formula  system  theory  remark  EA [eV]
InS (indium(II) sulfide)  sheet  HSE  -  4.28
GeS  sheet, on the lattice of GeSe  WC  -  3.64
TiS$_2$ (titanium(IV) sulfide)  sheet  r²SCAN  -  5.79
MoSeTe  sheet  r²SCAN  doubtful  3.37
ZrSe$_2$ (zirconium(IV) selenide)  sheet  LDA  -  5.42
PbTe  sheet  GGA-PBEsol  -  3.37
GeSe (germanium monoselenide)  sheet  RPBE  -  3.14
Hf$_2$TiSnS$_8$  sheet, +0.5% in-plane uniaxial strain perpendicular to the shortest lattice vector  HSEsol  -  5.53
GeSc$_2$SeTe$_3$  sheet, ε$_{biax}$ = +0.5% in plane  HSEsol  doubtful  4.56
V$_2$O$_5$ (vanadia)  sheet, +1.5% uniaxial strain along the shortest lattice vector  r²SCAN  -  6.69
GeSb2Se4  sheet  rev-vdW-DF2  doubtful  4.97
TiPt$_2$S$_2$Se$_4$  sheet, +2% uniaxial strain along the shortest lattice vector, other dimensions fixed  LDA  doubtful  5.25